First-principles data

Task: estimate the r²SCAN result for Sr substituting for Ti in δ′-Ti2N in I41/amd (1 in 20).
Answer: mean density of states in a window of roughly ±0.4 eV centred on EF 0.534 states/eV per atom

Q: What does GGA-PBEsol give for Mn substituting for Fe in Sr3HfFe2O9 in P-3m1 (1 in 6)?
A: The mean density of states in a window of roughly ±0.4 eV centred on EF is 0.271 states/eV per atom, the spin polarization P close to the Fermi level is -34.87 % and the net spin magnetisation per cell is 16.97 μ_B.

Task: estimate the r²SCAN result for the Fe_{Rh} defect in intermetallic Y2IrRh in P4/mmm (substituted fraction x = 1/8).
Answer: mean density of states in a window of roughly ±0.4 eV centred on EF 0.441 states/eV per atom, spin polarization P close to the Fermi level -4.39 %, net spin magnetisation per cell 3.221 μ_B and maximum atom-resolved spin moment 3.120 μ_B

Q: What does GGA-PBEsol give for the V_{Nb}⁰ defect (site 2 of 2) in ZrNb5N6 (zirconium niobium nitride) in R32 (periodic cell with 48 atoms)?
A: The mean density of states in a window of roughly ±0.4 eV centred on EF is 0.291 states/eV per atom.

Task: estimate the GGA-PBEsol result for a neutral Zr vacancy (13-fold site) in Zr4Zn2In5 in P2/m (33-atom cell).
Answer: mean density of states in a window of roughly ±0.4 eV centred on EF 0.547 states/eV per atom

Task: estimate the optB88-vdW result for the Pd_{Rh} defect (site 2 of 4) in intermetallic Ca3Rh8In in R3m (substituted fraction x = 1/32).
Answer: mean density of states in a window of roughly ±0.4 eV centred on EF 1.020 states/eV per atom

Task: estimate the OFR2 result for the V_{Sc}⁰ defect in ScHfN2 (scandium hafnium nitride) in R-3m (periodic cell with 28 atoms).
Answer: mean density of states in a window of roughly ±0.4 eV centred on EF 0.198 states/eV per atom

Q: What does r²SCAN give for the Cl_{C} defect in MgHf2C (magnesium hafnium carbide) in R3m (substituted fraction x = 1/7)?
A: The mean density of states in a window of roughly ±0.4 eV centred on EF is 0.538 states/eV per atom.

Task: estimate the GGA-PBEsol result for O substituting for C (next to 3 Al and 3 Ti) in Al4Ti3C6 in R-3m (16.7% O) (remark: doubtful: the average over energy may be far from the value at the Fermi level itself, and can even change the other way).
Answer: mean density of states in a window of roughly ±0.4 eV centred on EF 0.288 states/eV per atom

Task: estimate the r²SCAN result for intermetallic Fe3CoNi4 in R3m.
Answer: mean density of states in a window of roughly ±0.4 eV centred on EF 0.875 states/eV per atom, spin polarization P close to the Fermi level -68.72 % and maximum atom-resolved spin moment 2.912 μ_B

Q: What does HISS give for the Ni_{Cu} defect (7-fold site) in SrCu3Ge2 (strontium copper germanide) in P63/mmc (substituted fraction x = 1/18)?
A: The mean density of states in a window of roughly ±0.4 eV centred on EF is 0.322 states/eV per atom.

Q: What does MS1 give for intermetallic Mg4CuIn in C2/c?
A: The mean density of states in a window of roughly ±0.4 eV centred on EF is 0.358 states/eV per atom.

Task: estimate the GAM result for intermetallic MgZnSn in Cmc21 (remark: doubtful).
Answer: mean density of states in a window of roughly ±0.4 eV centred on EF 0.305 states/eV per atom

Q: What does r2SCAN+SOC give for Bi3Se4 in R-3m?
A: The mean density of states in a window of roughly ±0.4 eV centred on EF is 0.327 states/eV per atom.

Task: estimate the r2SCAN+rVV10 result for the H_{i}⁰ defect in intermetallic MgMoFe4 in F-43m (periodic cell with 24 atoms) (remark: doubtful).
Answer: mean density of states in a window of roughly ±0.4 eV centred on EF 0.642 states/eV per atom, spin polarization P close to the Fermi level 21.39 %, net spin magnetisation per cell 32.01 μ_B and maximum atom-resolved spin moment 2.574 μ_B

Q: What does HSE give for Bi substituting for Ti in Ti6N2O in P-31m (16.7% Bi)?
A: The mean density of states in a window of roughly ±0.4 eV centred on EF is 0.291 states/eV per atom.